First-principles data

[r2SCAN+U and HSE06] FeMg7Si4O16 (P-1): highest polar longitudinal frequency = 1068 cm-1
[r²SCAN] zinc germanium arsenide (P-4m2): mean on site force constant (Zn) = 118 N/m, mean on site force constant (Ge) = 170 N/m, mean on site force constant (As) = 168 N/m
[r²SCAN] MnLa2N3 (Immm) (remark: may be too low, without LO-TO splitting): highest phonon frequency = 699 cm-1
[r²SCAN] CaPt(BO3)2 (R-3): mean phonon frequency (Ca) = 218 cm-1, mean phonon frequency (Pt) = 203 cm-1, mean phonon frequency (B) = 893 cm-1, mean phonon frequency (O) = 536 cm-1
[r2SCAN+U] orthorhombic manganese orthovanadate, at 600 K: frequency below which heat is carried in 100 nm grains (50%) = 69 cm-1, frequency below which heat is carried in 100 nm grains (90%) = 220 cm-1
[r²SCAN] MgPbF6 (R-3), at 600 K: frequency below which heat is carried (50%) = 48 cm-1, frequency below which heat is carried (90%) = 147 cm-1
[r2SCAN+rVV10] MgKSb (P4/nmm), at 300 K: lattice thermal conductivity (a) = 5.4 W/(m K), lattice thermal conductivity (b) = 5.4 W/(m K), lattice thermal conductivity (c) = 1.9 W/(m K)
[HSE06] TbCs3F6 (Fm-3m), free carriers (electrons): Seebeck coefficient at 900 K (doping 1e+18 per cm³) = -542 μV/K, Seebeck coefficient at 900 K (doping 1e+19 per cm³) = -345 μV/K, Seebeck coefficient at 900 K (doping 1e+20 per cm³) = -162 μV/K
[HSE06+SOC] La5AgS8 (I-4), holes: Seebeck coefficient at 300 K (doping 1e+18 per cm³) = 618 μV/K, Seebeck coefficient at 300 K (doping 1e+19 per cm³) = 419 μV/K, Seebeck coefficient at 300 K (doping 1e+20 per cm³) = 224 μV/K, Seebeck coefficient at 300 K (doping 1e+21 per cm³) = 54 μV/K
[r2SCAN+U] Ni2Ge3O8 (C2/m), at 600 K: cubic forces at classical thermal displacements percent of harmonic = 18, four phonon percent of heat carrying phonons scattering = 6, tunnelling percent of conductivity = 8
[r2SCAN+U] Mn2Ta2O7 (C2/m), at 300 K: lattice thermal conductivity within one 100 nm grain (a) = 2.2 W/(m K), lattice thermal conductivity within one 100 nm grain (b) = 1.6 W/(m K), lattice thermal conductivity within one 100 nm grain (c) = 1.6 W/(m K)
[HSE06] Rb2CoF4 (I4/mmm): electronic permittivity = 2.18, refractive index = 1.48, birefringence = 0.010, reflectance below the gap = 0.037, electronic polarisability = 7.89 Å³ per formula unit
[HSE06+SOC] PbLi3KO4 (P-1), free carriers (electrons): highest power factor over relaxation time (300 K) = 2.9 ×10¹⁰ W/(m K² s), highest power factor over relaxation time (600 K) = 7.9 ×10¹⁰ W/(m K² s), highest power factor over relaxation time (900 K) = 14 ×10¹⁰ W/(m K² s)
[r²SCAN] MgZn7O8 (P3m1): compliances at 0 K (S11 + S12) = 4.58 1/TPa, compliances at 0 K (S13) = -2.32 1/TPa, compliances at 0 K (S33) = 7.12 1/TPa
[r2SCAN+rVV10] SnHgCu2Te2Se2 (C2), at 300 K: median free path (heat carriers) = 57 nm, median speed (heat carriers) = 1.7 km/s, median lifetime (heat carriers) = 36 ps
[r²SCAN] LiHSeO3 (P212121): powder d = 0.30 pm/V, largest d with pump and harmonic polarised alike = 0.41 pm/V, Miller ratio = 0.066 pm/V